Calculated properties

1. AuCrSeS (space group R3m, no. 160), transition: Néel: r²SCAN fit to orders, mean field mean-field Néel temperature T_N from energy mapping 151 K